Simulation summary

Bi$_{2}$Ba$_{5}$OSe (space group P4/mmm, tetragonal) by r2SCAN+rVV10 → energy of formation -1.82 eV per atom
SnYbF$_{6}$ (space group R$\bar{3}$, rhombohedral) by r²SCAN → energy of formation -3.26 eV per atom
FeAgBaF$_{7}$ (space group Cc, monoclinic) by r2SCAN+U → energy of formation -2.73 eV per atom
Rh2PdSb (space group P4/mmm) by r²SCAN → energy of formation -0.27 eV per atom
IrGe$_{2}$ (space group Pnnm, orthorhombic) by r²SCAN → energy of formation -0.23 eV per atom
EuSnP$_{2}$O$_{8}$ (space group C2/m, monoclinic) by r²SCAN → energy of formation -2.54 eV per atom
C16H11NO (space group P-1) by r2SCAN+rVV10 → energy of formation 0.21 eV per atom
Ta2NbSb (space group Ama2) by r²SCAN → energy of formation -0.23 eV per atom
Co$_{5}$Mn$_{24}$ (space group P1, triclinic) by r²SCAN → energy of formation 0.08 eV per atom
Er2ReB6 (space group Pbam) by r²SCAN → energy of formation -0.74 eV per atom
CaMgCdCl6 (space group P-31c) by r2SCAN+rVV10 → energy of formation -2.14 eV per atom
Al$_{4}$Rh$_{3}$Fe (space group P4/mmm, tetragonal) by r²SCAN → energy of formation -0.92 eV per atom
Sr$_{3}$Ge$_{3}$Si (space group C2/m, monoclinic) by r²SCAN → energy of formation -0.55 eV per atom
SrRbPS$_{4}$ (space group P2$_{1}$/m, monoclinic) by r2SCAN+rVV10 → energy of formation -1.39 eV per atom
MnBa$_{5}$N$_{5}$ (space group C2/m, monoclinic) by r²SCAN → energy of formation -0.80 eV per atom
MnPb$_{2}$F$_{11}$ (space group Ibam, orthorhombic) by r²SCAN → energy of formation -2.17 eV per atom
NbMoPd6 (space group Pmm2) by r²SCAN → energy of formation -0.25 eV per atom
TiCuNaTeSe$_{2}$ (space group P2$_{1}$/m, monoclinic) by r²SCAN → energy of formation -0.99 eV per atom
Er7IrI12 (space group R-3) by r2SCAN+rVV10 → energy of formation -1.46 eV per atom
Al$_{2}$Ru$_{3}$Ta (space group P4/mmm, tetragonal) by r²SCAN → energy of formation -0.74 eV per atom
Zn$_{3}$RhSc$_{4}$ (space group P4/mmm, tetragonal) by r²SCAN → energy of formation -0.57 eV per atom
K$_{5}$O$_{2}$Br (space group Cmcm, orthorhombic) by r2SCAN+rVV10 → energy of formation -1.34 eV per atom
CH$_{3}$NH$_{3}$AsO$_{2}$·H$_{2}$O (space group P2$_{1}$, monoclinic) by r2SCAN+rVV10 → energy of formation -0.71 eV per atom
Sc2Rh5In (space group Pbam) by r²SCAN → energy of formation -0.74 eV per atom
NiCrP$_{2}$O$_{8}$ (space group P1, triclinic) by r2SCAN+U → energy of formation -2.08 eV per atom
PtRh$_{8}$Cr$_{2}$ (space group C2/m, monoclinic) by r²SCAN → energy of formation -0.09 eV per atom
CoCuNaF$_{5}$ (space group P$\bar{1}$, triclinic) by r2SCAN+U → energy of formation -2.30 eV per atom
Ca4Mn4O11 (space group P21) by r2SCAN+U → energy of formation -2.56 eV per atom
Nb$_{3}$ZrC$_{4}$ (space group Cmmm, orthorhombic) by r²SCAN → energy of formation -0.74 eV per atom
AgFr$_{2}$Cl$_{5}$ (space group I4mm, tetragonal) by r2SCAN+rVV10 → energy of formation -1.41 eV per atom
Ga$_{4}$Ag$_{6}$Mg (space group P$\bar{6}$m2, hexagonal) by r²SCAN → energy of formation -0.01 eV per atom
Zn$_{3}$Au$_{6}$Ag$_{2}$ (space group C2/m, monoclinic) by r²SCAN → energy of formation -0.14 eV per atom